DFT results

A neutral N vacancy in Ga3AlN4 (space group I-42m) (32-atom cell) was studied in GGA-PBEsol, where its average nearest-neighbor outward relaxation at the defect site equals -0.059 angstrom and its largest displacement magnitude among host-lattice atoms equals 0.085 angstrom.
Within r²SCAN, a neutral nickel vacancy in SrNi2Si2 (space group I4/mmm) (periodic cell with 25 atoms) is found to have an average nearest-neighbor outward relaxation at the defect site of -0.191 angstrom and a largest displacement magnitude among host-lattice atoms of 0.257 angstrom.